crystal; symmetry; method; E_form [eV/atom]
ordered Ge0.375Si0.625; P-43m; DFT (LDA); 0.02